Calculated properties

Crystal & Symmetry & System & Theory & Result \\
\hline
BaSrPt2Pb6 & Amm2 & - & HSE06 & formation energy -0.51 eV/atom \\
Cd2 Hg6 S3 Se1 Te4 & Pm & - & HSE06 & computed band gap 0.00 eV \\
Al10 Ge2 O19 & Cmc2_1 & P-for-O substitution (PO) (site 15 of 15), on 1 of 38 sublattice sites & HSE06 & lattice constant a 5.866 Å; lattice constant b 30.95 Å; lattice constant c 7.817 Å; mean distance from the doped site to its 3 nearest neighbours 2.358 Å; change in volume per atom 2.359 % \\
In1 Pt5 (010) & Cmmm & thickness t = 17.9 Å & PBEsol & surface energy 2.16 J/m2 \\
Al5 As4 In1 P2 & P1 & - & HSE06 & computed band gap 1.95 eV \\
Cd3 Mg1 Se3 Te1 & P3m1 & - & r²SCAN & volume 29.8 Å³/atom \\
Ir1 Mg3 Pt2 Y3 (10-10) & P-62m & thickness t = 6.3 Å & r²SCAN & surface energy 1.26 J/m2 \\
Ba2SrCaTe4 & P2/m & - & MACE-MPA-0 (machine-learned potential) & bulk modulus 33 GPa \\